Computed values

thermal ALD of Rh on Rh(211) using Rh(hfac)(CO)₂ followed by HCOOH, doses: 10 Pa for 2 s then 100 Pa for 10 s, with 5 s purges, hfac: hexafluoroacetylacetonate / a mean-field microkinetic model on rev-vdW-DF2 (worse than guessing on published processes) (remark: this model missed its lab check; every site acts as a step edge in the model; the precursor already loosens a ligand as it lands; the model has no sink for the precursor's carbon, so any that stays limits growth; self-limited growth) / net Rh growth per cycle (300 °C): 4.2 atoms/nm² / net Rh growth per cycle (400 °C): 3.0 atoms/nm²